According to r2SCAN+rVV10, FrGaSeS (P-1, No. 2) has a band centre from the valence band top (filled shells, S 3p) of -1.76 eV.
According to r2SCAN+rVV10, In6I5Br (C2/m) has a band centre from the valence band top (filled shells, Br 4p) of -3.26 eV.
At the r2SCAN+rVV10 level, Ba3InSe4Br (I4/mcm, No. 140) shows a band centre from the valence band top (filled shells, Se 4p) of -1.30 eV, an electrons per atom (filled shells, Br 4p) of 5.8 and a band centre from the valence band top (filled shells, Br 4p) of -2.81 eV.
At the r2SCAN+U level, CsLi2CeCl6 (R-3, No. 148) shows a band centre from the valence band top (filled shells, Cl 3p) of -3.06 eV.
According to r2SCAN+rVV10, defect chalcopyrite mercury indium selenide has a band centre from the valence band top (filled shells, Se 4p) of -2.16 eV.
According to r2SCAN+rVV10, K2HfTeSe2 (Cmcm, No. 63) has a band centre from the valence band top (filled shells, Te 5p) of -1.34 eV, an electrons per atom (filled shells, Se 4p) of 4.8 and a band centre from the valence band top (filled shells, Se 4p) of -2.46 eV.
At the r2SCAN+rVV10 level, Li3Sr2YbBiSb2 (Amm2, No. 38) shows a band centre from the valence band top (filled shells, Bi 6p) of -2.61 eV, an electrons per atom (filled shells, Sb 5s) of 1.6, a band centre from the valence band top (filled shells, Sb 5s) of -9.50 eV, an electrons per atom (filled shells, Sb 5p) of 4.6 and a band centre from the valence band top (filled shells, Sb 5p) of -2.59 eV.
At the r2SCAN+rVV10 level, TlHIBr (R3m, No. 160) shows a band centre from the valence band top (filled shells, I 5p) of -0.89 eV, an electrons per atom (filled shells, Br 4p) of 5.2 and a band centre from the valence band top (filled shells, Br 4p) of -2.38 eV.
According to r²SCAN, MgInVS4 (Imma, No. 74) has a band centre from the valence band top (filled shells, S 3p) of -2.68 eV.
According to r²SCAN, CaNiUS3 (Cmcm, No. 63) has a band centre from the valence band top (filled shells, S 3p) of -4.37 eV.
According to r2SCAN+rVV10, Tl8Se3Br2 (C2/m, No. 12) has a band centre from the valence band top (filled shells, Br 4p) of -3.06 eV.
At the r2SCAN+rVV10 level, RbLuZnS3 (Cmcm, No. 63) shows a band centre from the valence band top (filled shells, Zn 3d) of -6.25 eV, an electrons per atom (filled shells, S 3p) of 5.0 and a band centre from the valence band top (filled shells, S 3p) of -1.91 eV.
According to r2SCAN+U+rVV10, MnAl2I2Cl6 (C2/m, No. 12) has a band centre from the valence band top (filled shells, Cl 3p) of -2.50 eV.
At the r2SCAN+rVV10 level, K2LiPaTe4 (P2/m) shows a band centre from the valence band top (filled shells, Te 5s) of -9.87 eV, an electrons per atom (filled shells, Te 5p) of 4.6 and a band centre from the valence band top (filled shells, Te 5p) of -1.45 eV.
At the r2SCAN+rVV10 level, CsKEu2Sb2 (P4mm, No. 99) shows a band centre from the valence band top (filled shells, Eu 4f) of -0.09 eV, an electrons per atom (filled shells, Sb 5s) of 1.6, a band centre from the valence band top (filled shells, Sb 5s) of -8.59 eV, an electrons per atom (filled shells, Sb 5p) of 4.2 and a band centre from the valence band top (filled shells, Sb 5p) of -1.74 eV.
According to r2SCAN+rVV10, Lu4Po3S4 (C2/m, No. 12) has a band centre from the valence band top (filled shells, S 3p) of -3.06 eV.
According to r2SCAN+rVV10, Rb3Ca2PaTe6 (C2/m, No. 12) has a band centre from the valence band top (filled shells, Te 5s) of -9.46 eV, an electrons per atom (filled shells, Te 5p) of 4.9 and a band centre from the valence band top (filled shells, Te 5p) of -1.06 eV.
At the r2SCAN+rVV10 level, Hg2Sb3I (C2/c, No. 15) shows a band centre from the valence band top (filled shells, I 5p) of -1.70 eV.
According to r2SCAN+rVV10, Rb3Ge2Br7 (P21/c, No. 14) has a band centre from the valence band top (filled shells, Br 4p) of -1.96 eV.
According to r2SCAN+rVV10, Cs2Cu2PaSe4 (C2/m) has a band centre from the valence band top (filled shells, Pa 5f) of -0.97 eV, an electrons per atom (filled shells, Se 4p) of 4.8 and a band centre from the valence band top (filled shells, Se 4p) of -3.58 eV.
According to r2SCAN+rVV10, Ba2ScAlTe5 (Cmc21, No. 36) has a band centre from the valence band top (filled shells, Te 5s) of -10.31 eV, an electrons per atom (filled shells, Te 5p) of 4.9 and a band centre from the valence band top (filled shells, Te 5p) of -1.82 eV.
According to r2SCAN+rVV10, Ba2ZnHfS5 (Cmc21, No. 36) has a band centre from the valence band top (filled shells, S 3p) of -1.97 eV.
According to r2SCAN+rVV10, Cs2NbIBr5 (I4mm, No. 107) has a band centre from the valence band top (filled shells, Br 4p) of -3.28 eV.
According to r2SCAN+rVV10, Rb5SrNbAs4 (Cc, No. 9) has a band centre from the valence band top (filled shells, As 4p) of -1.13 eV.